DFT results

| Compound | System | Functional | Remark | Segregation energy at the most stable site, relative to a substitutional site in bulk Ru (negative = favorable segregation) [eV] |
|---|---|---|---|---|
| Al at the (11-24)[1-100] symmetric tilt grain boundary in hcp Ru | one solute atom per 0.65 nm² | DFT (PBEsol) | the same calculation in r2SCAN missed its lab check | -0.59 |